compound & symmetry & case & functional & remark & specific surface energy [J/m2] \\
\hline
Ru$_{2}$Mg$_{3}$(001) surface & P4$_{1}$32 & 7.0 Å thick film & PBEsol & doubtful: it includes the strain energy of another functional's geometry & 1.54 \\
Ni$_{2}$Pt$_{3}$Co(110) surface & P4/mmm & 5.7 Å thick film & EAM (force field) & - & 2.50 \\